r²SCAN gives tetragonal Li8Ge in I4/mmm, #139 (remark: doubtful) a mean atomic volume of 17.6 Å^3/atom.

RPA@r2SCAN predicts that orthorhombic Ga3Sc5N8 in C222, #21 has a formation energy from the elements of -1.32 eV/atom.